Calculated properties

La4Ga3Sn (#25) was studied in r²SCAN, where its density of states within about 0.4 eV of the Fermi energy equals 0.859 states/eV per atom.